| Formula | Space group | Theory | Remark | B/G | Compressional wave velocity [km s⁻¹] | Sound velocity v_T (shear mode) [km s⁻¹] | Average speed of sound [km s⁻¹] | θ_Debye [K] | Minimal lattice thermal conductivity (k_min) [W/m-K] |
|---|---|---|---|---|---|---|---|---|---|
| tetragonal CaNiAl₅ | P4/mmm, #123 | r²SCAN | metallic, and in good metals electrons carry most of the heat | 1.26 | 7.34 | 4.56 | 5.03 | 579 | 1.4 |
| FeTi6S12 | C2/m | r²SCAN | metallic, and in good metals electrons carry most of the heat | 1.33 | 5.59 | 3.42 | 3.78 | 425 | 0.99 |